DFT results

Q: What does RPBE give for the C54 TiSi₂ (131) twin boundary with Mn substituting for Si (1.37 solute atoms nm⁻², cell setting with a shortest and c longest) (remark: not checked against measurements)?
A: The lowest segregation energy relative to the same kind of site in bulk TiSi₂ (negative if bound) is -0.75 eV.